We ran DFT (r2SCAN) on tetragonal Cu2GaBS4 (I-4) and found that its mean phonon frequency (Cu) is 124 cm-1, its mean phonon frequency (Ga) is 184 cm-1, its mean phonon frequency (B) is 557 cm-1 and its mean phonon frequency (S) is 307 cm-1.
When gamma′-Fe4N (Pm-3m) is calculated with DFT (r2SCAN), the mean phonon frequency (Fe) is 198 cm-1 and the mean phonon frequency (N) is 613 cm-1.
When YAgCr2O8 (I-4m2) is calculated with DFT (r2SCAN), the mean phonon frequency (Ag) is 94 cm-1, the mean phonon frequency (Y) is 167 cm-1, the mean phonon frequency (Cr) is 443 cm-1 and the mean phonon frequency (O) is 422 cm-1.
We ran DFT (r2SCAN) on monoclinic La2CuP2O (C2/m) and found that its mean phonon frequency (La) is 124 cm-1, its mean phonon frequency (Cu) is 144 cm-1, its mean phonon frequency (P) is 247 cm-1 and its mean phonon frequency (O) is 340 cm-1.
We ran DFT (r2SCAN) on trigonal Ca10(PO4)6S (P-3) and found that its mean phonon frequency (Ca) is 207 cm-1, its mean phonon frequency (P) is 645 cm-1, its mean phonon frequency (O) is 494 cm-1 and its mean phonon frequency (S) is 208 cm-1.
We ran DFT (r2SCAN) on tetragonal Ta5Ge3 (I4/mcm) and found that its mean phonon frequency (Ta) is 134 cm-1 and its mean phonon frequency (Ge) is 223 cm-1.
When AgCuIn2S4 (I-42m) is calculated with DFT (r2SCAN), the mean phonon frequency (Ag) is 70 cm-1, the mean phonon frequency (Cu) is 111 cm-1, the mean phonon frequency (In) is 121 cm-1 and the mean phonon frequency (S) is 255 cm-1.
We ran DFT (r2SCAN) on Al2S3 (R-3c) and found that its mean phonon frequency (Al) is 279 cm-1 and its mean phonon frequency (S) is 277 cm-1.